| Crystal | System | Theory | Remark | Thermochemical onset at 0 K [eV] |
|---|---|---|---|---|
| gas-phase ion-pair formation e⁻ + SbPhCl2 → SbPhCl⁺ + Cl⁻ + e⁻ | - | PBE0-D3(BJ)//ωB97X-D3(BJ) | not checked against measurements | 7.21 |
| gas-phase dissociative electron attachment e⁻ + Mo(NtBu)2(OH) → Mo(NtBu)(OH)⁻ + NtBu | - | r2SCAN-D4//ωB97X-D3(BJ) | not checked against measurements | 3.87 |
| gas-phase dissociative electron attachment e⁻ + GeCl3(OPh) → GeCl2(OPh)⁻ + Cl | - | B2GP-PLYP-D3(BJ)//ωB97X-D3(BJ) | not checked against measurements | 0.09 |
| the gas-phase dissociative electron attachment e⁻ + InF2Br → InFBr⁻ + F | - | r2SCAN-D4//ωB97X-D3(BJ) | not checked against measurements | 1.22 |
| the gas-phase dissociative electron attachment e⁻ + WO2(OH) → WO2 + OH⁻ | - | r2SCAN-D4//ωB97X-D3(BJ) | not checked against measurements | 3.73 |
| WI⁺ + O + 2e⁻ channel in electron ionization of gaseous WOI | - | ωB97M-V//ωB97X-D3(BJ) | not checked against measurements | 15.02 |
| TiCl2(NC4H8)⁺ + Cl + 2e⁻ channel in electron ionization of gaseous TiCl3(NC4H8) | ligand: pyrrolidino | ωB97M-V//ωB97X-D3(BJ) | not checked against measurements | 11.57 |
| the gas-phase dissociative ionization e⁻ + LaCl2(NEtMe) → LaCl(NEtMe)⁺ + Cl + 2 e⁻ | - | r2SCAN-D4//ωB97X-D3(BJ) | not checked against measurements | 10.44 |